First-principles data

amorphous InGaZnO4, O atom (neighbours Ga at 1.78 Å (which has 3 O), Zn at 1.94 Å (5 O), Zn at 2.05 Å (6 O); 2.83 Å from the defect) at an O vacancy (charge +1; the missing O was bonded to 1 In, 1 Ga and 2 Zn; nearest metals Ga at 1.9 Å, Zn at 2.2 Å, Zn at 2.3 Å, In at 2.5 Å and Zn at 3.3 Å) by LAK on r2SCAN geometries (remark: a learned potential made the glass; it may ionize in a larger cell; this form is never the stable one in HSE06) → s contribution to the local spin moment in the PAW sphere 0.005 electrons, n_p↑ − n_p↓ within the atomic PAW sphere 0.049 electrons